First-principles data

At the r2SCAN meta-GGA level, Nb2Ru5SnB2 (space group P4/mbm) shows a lightness in the CIE L*a*b* color space of 79, a CIELAB a* of -1, a CIELAB b* of 2 and a chroma C* of 2.

According to r2SCAN meta-GGA, YZn$_{2}$Sn (space group #123) has a lightness in the CIE L*a*b* color space of 85, a CIELAB a* of -1, a CIELAB b* of -2 and a chroma C* of 2.

At the r2SCAN meta-GGA level, CaYAgAu (space group F-43m) shows a lightness in the CIE L*a*b* color space of 67, a CIELAB a* of 17, a CIELAB b* of 3 and a chroma C* of 17.

According to r2SCAN+rVV10, GeIrSe$_{4}$ (space group #12) has a lightness in the CIE L*a*b* color space of 67, a CIELAB a* of -2, a CIELAB b* of -1 and a chroma C* of 2.

According to r2SCAN meta-GGA, SrNiGe (space group #12) has a lightness in the CIE L*a*b* color space of 71, a CIELAB a* of 3, a CIELAB b* of 7 and a chroma C* of 8.

According to r2SCAN meta-GGA, NdRh2Si2 (space group I4/mmm) has a lightness in the CIE L*a*b* color space of 76, a CIELAB a* of -1, a CIELAB b* of 13 and a chroma C* of 13.

According to r2SCAN meta-GGA, TaW$_{8}$ (space group #139) has a lightness in the CIE L*a*b* color space of 79, a CIELAB a* of 1, a CIELAB b* of 3 and a chroma C* of 3.

At the r2SCAN meta-GGA level, La12ScAl3 (space group P4/mmm) shows a lightness in the CIE L*a*b* color space of 87, a CIELAB a* of -1, a CIELAB b* of 1 and a chroma C* of 1.